| Formula | Symmetry | Method | Remark | Total (electronic + ionic) dielectric constant |
|---|---|---|---|---|
| magnesium yttrium selenide MgY4Se7 | Cm | DFT (PBEsol) | doubtful | 20.4 |